Calculated properties

The reaction MoF6 → MoF5* + F* at a full inhibitor layer of (dimethylamino)trimethylsilane (bound by SiMe3(NMe2) + H* → SiC3H9* + C2H7N; 2.8 per nm²) on non-crystalline SiO2 with 4.1 surface OH groups per square nanometer (1.45 nm² cell, gas at 10 Pa) was studied in transition-state theory on optB88-vdW//r2SCAN+rVV10 (remark: not checked against measurements; from a constrained structure, not a true saddle; includes a rearrangement of the surface; one patch of a glass that a learned potential made; the product can fall back, so it assumes a further step that takes 1 s; the slab has a lower form; with estimated vibrations), where its log10 of the net turnover frequency in s⁻¹ at 250 °C, neglecting competing reactions equals -15.7, its log10 of the net turnover frequency in s⁻¹ at 400 °C, neglecting competing reactions equals -14.9 and its log10 of the net turnover frequency in s⁻¹ at 550 °C, neglecting competing reactions equals -14.4.
The reaction C3H9Si* + H2O → C3H10OSi + H* at a full inhibitor layer of (dimethylamino)trimethylsilane (bound by SiMe3(NMe2) + H* → SiC3H9* + C2H7N; 2.0 per nm²) on β-Si3N4(0001) with 6.0 OH and 6.0 NH per nm² (1.50 nm² cell, gas at 10 Pa) was studied in transition-state theory on r2SCAN+rVV10 (remark: this method missed its lab check on layers' densities and losses; the slab has a lower form), where its log10 of the net turnover frequency in s⁻¹ at 150 °C, neglecting competing reactions equals -12.8, its log10 of the net turnover frequency in s⁻¹ at 250 °C, neglecting competing reactions equals -10.3, its log10 of the net turnover frequency in s⁻¹ at 350 °C, neglecting competing reactions equals -8.6 and its log10 of the net turnover frequency in s⁻¹ at 450 °C, neglecting competing reactions equals -7.3.